formula  case  functional  remark  result
N DB with two Ga back bonds and one Al back bond near the Si3N4/Al0.25Ga0.75N interfaces on the polar faces  1.0 Å into the Al0.25Ga0.75N from interface 2, the N face, (000-1), of Al0.25Ga0.75N against Si3N4, total charge 0, reaction: N• + H2 → N-H + H  RPBE  one path at one site in one model; the bonds that change differ from those named; the released atom ends up bonded, not free; an end point may not be fully relaxed; the path dips below its start; not checked against measurements  ΔEIS vs. DB⁰ + H2(g) 0.78 eV
amorphous form of InGaZnO4  O atom (neighbours Ga at 1.83 Å (which has 4 O), Ga at 1.87 Å (4 O), In at 2.17 Å (6 O)), defect-free, quenched sample 7  HSE06 ΔSCF on r²SCAN geometries  not checked against measurements; a learned potential made the glass  core-electron binding energy shift ΔCEBE of O 1s from the O mean in the defect-free film 0.05 eV